DFT results

Compound, Symmetry, Case, Theory, Remark, Result, observed
In₄As₃N, #215, -, PET-MAD-S 1.6 (machine-learned potential), "doubtful: differences from other cells or methods may come from unequal k-meshes, smearings or other settings", G_Hill 28.01 GPa; E_Hill 74.04 GPa; C11 93.96 GPa; C12 56.67 GPa; C44 36.81 GPa, -
In₂NBr, #160, -, PBE+D3(BJ), doubtful, hole conductivity effective mass (directional harmonic mean) 1.155 m_0, -
TlGa3AlSb5, R3m, -, r²SCAN, -, mean atomic volume 30.6 Å³/atom, -
BO₂N, -, "two-dimensional structure, uniaxial strain of -1% in the sheet plane, transverse to the shortest primitive vector", rev-vdW-DF2, -, computed Eg (direct) 0.316 eV, -
rock-salt HfN, #225, "(001) biaxial strain, ε = -1.5%", r²SCAN, doubtful, total energy per atom referenced to zero strain 12.29 meV per atom, -
HfTaCN, P4/mmm, -, GGA-PBE, -, heat of formation -1.12 eV per atom, -
rock-salt KF, -, -, LDA, -, computed electronic band gap 6.44 eV, band gap 10.7 eV (rocksalt)
AgCuO, Cmme, +2.4% uniaxial strain along [001], GGA-PBE, without LO-TO splitting, top zone-centre optical mode 650 cm-1, -
Hf₂Si₂SO₇, #8, -, SCAN, -, computed Eg (direct) 4.161 eV, -
Ti₂Mo₂CN, #119, -, GGA-PBE, -, density of electronic states g(E) within roughly 0.2 eV on either side of the Fermi level 0.804 states/eV per atom, -
Ga5AlNSb5, Cm, -, RPBE, -, density of electronic states g(E) within roughly 0.4 eV on either side of the Fermi level 0.187 states/eV per atom, -
Ga4TeSe2S, P3m1, -, PBE+D3, -, mean atomic volume 25.8 Å³/atom, -
γ-AlH₃, -, uniaxially strained by +2% along [100], GGA-PBEsol, -, total energy per atom referenced to zero strain 0.761 meV per atom; tension-positive uniaxial stress 1.440 GPa, -
In₂AlGaO₆, #146, 3 GPa, GGA-PBEsol, -, electron band mass 0.24 m_0, -
HfZnO₃, #155, uniaxially strained by +0.75% along [0001], HSE, -, computed electronic band gap 5.20 eV, -
NbMoS₂Se₂, #156, "(0001) biaxial strain, ε = +1.6%", PBE+D3(BJ), -, density of electronic states g(E) within roughly 0.2 eV on either side of the Fermi level 0.487 states/eV per atom; total energy per atom referenced to zero strain 6.340 meV per atom; half-trace of the in-plane stress tensor (compression negative) 3.459 GPa, -